GaP (F-43m), Ca substituting for Ga at the (110) antiphase boundary, after a lateral shift from the ideal structure, charge state -1 | r2SCAN (VASP) (remark: not checked against measurements; the reference site may not be converged) | segregation energy (on the site nearest the fault plane, negative if bound): 0.374 eV | segregation energy (on the lowest site near the fault, negative if bound): -0.354 eV
AsB (F-43m), Ge substituting for As at the (111) coherent twin boundary, rotational twin, charge state -1 | PBEsol on rescaled r2SCAN geometries (VASP) (remark: not checked against measurements; uncertain by about 0.005 eV from the potential step across the fault) | segregation energy (on the site nearest the fault plane, negative if bound, from the side of the polar fault on which the guest's energy is lower): -0.017 eV
Rh (Fm-3m), tungsten on the rhodium sublattice at the γus configuration for (111) slip by 1/6[11-2] | r2SCAN (remark: not checked against measurements) | segregation energy (on the site nearest the fault plane, negative if bound): 0.077 eV | segregation energy (on the lowest site near the fault, negative if bound): -0.139 eV | change in the fault energy per 1% of sites (estimated for a dilute random solution): -2.9 mJ/m²
GaN (P63mc), Se replacing N at the I1 fault, (0001) plane,, defect charge of +1 | HSE06 on r2SCAN geometries (remark: not checked against measurements) | segregation energy (on the site nearest the fault plane, negative if bound, from the side of the polar fault on which the guest's energy is lower): 0.004 eV | segregation energy (on the lowest site near the fault, negative if bound, from the side of the polar fault on which the guest's energy is lower): -0.037 eV
Co/Si-terminated CoSi(100) with one Si atom 0.6 Å below the surface replaced by Ge | BEEF-vdW on rescaled rev-vdW-DF2 geometries (remark: the same calculation in rev-vdW-DF2 missed its lab check on pure metals) | segregation energy (from the like site 4.4 Å deep, negative if this site is favored): -0.48 eV
Cu (Fm-3m), beryllium on the copper sublattice at the γus configuration for (110) slip by 1/2[1-10] | r2SCAN (remark: not checked against measurements) | segregation energy (on the site nearest the fault plane, negative if bound): -0.335 eV
CSi (F-43m), substitutional C on the Si site at the (111) extrinsic stacking fault, defect charge of 0 | HSE06 on r2SCAN geometries (remark: not checked against measurements) | segregation energy (on the site nearest the fault plane, negative if bound): -0.009 eV | segregation energy (on the lowest site near the fault, negative if bound): -0.020 eV
ZnO (P63mc), Te on O's site at the I2 stacking fault on (0001), charge 0 | HSE06 on r2SCAN geometries (remark: not checked against measurements) | segregation energy (on the site nearest the fault plane, negative if bound): -0.193 eV
Ru (Fm-3m), Os on Ru's site at the coherent twin boundary on (111) | r2SCAN (remark: not checked against measurements) | segregation energy (on the site nearest the fault plane, negative if bound): -0.020 eV
Ni-doped Pd(111) (one substitutional Ni in the topmost layer) | rev-vdW-DF2 (remark: this method missed its lab check on pure metals; magnetic, but relaxed without spin; reference state: magnetic, but relaxed without spin) | segregation energy (from the like site 4.5 Å deep, negative if this site is favored): 0.18 eV
Si (Fd-3m), substitutional Al on the Si site at the (111) extrinsic stacking fault, defect charge of -1 | HSE06 on r2SCAN geometries (VASP) (remark: not checked against measurements) | segregation energy (on the site nearest the fault plane, negative if bound): -0.023 eV | segregation energy (on the lowest site near the fault, negative if bound): -0.030 eV
AsGa (F-43m), interstitial He at the (111) extrinsic stacking fault, defect charge of 0 | PBEsol on rescaled r2SCAN geometries (VASP) (remark: not checked against measurements) | segregation energy (on the lowest site in or beside the fault, negative if bound): -0.173 eV
AlNi (Pm-3m), Hf substituting for Al at the (110) antiphase boundary, 1/2[1-11] translation, with the structure then moved off ideal parallel to the fault plane | RPBE on r2SCAN geometries (remark: not checked against measurements) | segregation energy (on the site nearest the fault plane, negative if bound): -0.157 eV
Ir (Fm-3m), manganese on the iridium sublattice at the γus configuration for (111) slip by 1/6[11-2] | RPBE on r2SCAN geometries (remark: not checked against measurements) | segregation energy (on the site nearest the fault plane, negative if bound): -0.058 eV
Ge (Fd-3m), Al substituting for Ge at the (111) coherent twin boundary, q = 0, impurity together with the carrier it contributes, as at high dopant concentration | PBEsol on rescaled r2SCAN geometries (VASP) (remark: not checked against measurements) | segregation energy (on the site nearest the fault plane, negative if bound): -0.004 eV
SeZn (F-43m), Li in an interstitial site at the coherent twin boundary with (111) twin plane, rotational twin, charge state +1 | PBEsol on r2SCAN geometries (remark: not checked against measurements) | segregation energy (on the lowest site in the fault, negative if bound, from the side of the polar fault on which the guest's energy is lower): -0.001 eV | segregation energy (on the lowest site near the fault, negative if bound, from the side of the polar fault on which the guest's energy is lower): -0.003 eV
Al (Fm-3m), V on Al's site at the intrinsic stacking fault on (111) | PBEsol on r2SCAN geometries (remark: not checked against measurements; the reference site may not be converged; this method finds another magnetic state) | segregation energy (on the site nearest the fault plane, negative if bound): 0.018 eV | segregation energy (on the lowest site near the fault, negative if bound): -0.033 eV
AlRu (Pm-3m), Co substituting for Al at the unstable stacking fault for [001] slip on the (110) plane | RPBE on r2SCAN geometries (remark: not checked against measurements; the reference site may not be converged; the straight path's top, though a path that relaxes sideways is lower) | segregation energy (on the site nearest the fault plane, negative if bound): 0.403 eV | segregation energy (on the lowest site near the fault, negative if bound): 0.015 eV
Zr (P63/mmc), Be on Zr's site at the I2 stacking fault on (0001) | PBEsol on r2SCAN geometries (remark: not checked against measurements) | segregation energy (on the site nearest the fault plane, negative if bound): -0.097 eV | segregation energy (on the lowest site near the fault, negative if bound): -0.098 eV
Ta (Im-3m), interstitial B at the coherent twin boundary on (112), after sliding sideways from the ideal structure | r2SCAN (remark: not checked against measurements; may be too low, as whole planes slid; may not be converged with the cell's size) | segregation energy (on the lowest site in the fault, negative if bound): -0.561 eV
AlN (P63mc), vacant nitrogen site at a basal (0001) fault of type I1, defect charge of +1 | HSE06 on r2SCAN geometries (remark: not checked against measurements) | segregation energy (on the site nearest the fault plane, negative if bound, from the side of the polar fault on which the guest's energy is lower): 0.165 eV | segregation energy (on the lowest site near the fault, negative if bound, from the side of the polar fault on which the guest's energy is lower): 0.002 eV
Al3Sc (Pm-3m), Ge substituting for Al at the (111) coherent twin boundary, mirror twin | RPBE on rescaled r2SCAN geometries (VASP) (remark: not checked against measurements) | segregation energy (on the site nearest the fault plane, negative if bound): -0.091 eV
Mo (Im-3m), Sc substituting for Mo at the (112) coherent twin boundary | r2SCAN (remark: not checked against measurements) | segregation energy (on the site nearest the fault plane, negative if bound): -0.010 eV
C (Fd-3m), Te substituting for C at the (111) coherent twin boundary, defect charge of 0 | r2SCAN (remark: not checked against measurements; a lower structure may be missing) | segregation energy (on the site nearest the fault plane, negative if bound): -0.476 eV | segregation energy (on the lowest site near the fault, negative if bound): -0.644 eV | change in the fault energy per 1% of sites (estimated for a dilute random solution): -7.6 mJ/m²